Calculated properties

| Crystal | System | Functional | Scandium 3d content of the orbital containing the added electron in the rearranged negative ion [%] | Scandium 4s content of the orbital containing the added electron in the rearranged negative ion [%] | Fraction of the rearranged anion's excess-electron orbital lying outside the occupied free-atom shells [%] | RMS radius of the excess-electron orbital in the rearranged anion [Å] |
|---|---|---|---|---|---|---|
| gaseous Sc(iPr)Cl2 | name: dichloro(isopropyl)scandium | ωB97M-V//ωB97X-D3(BJ) | 58 | 26 | 15 | 1.7 |